Simulation summary

Rh2ZrGa in I4/mmm was studied in r2SCAN, where its energy to give off solid Ga equals 1.18 eV per Ga atom.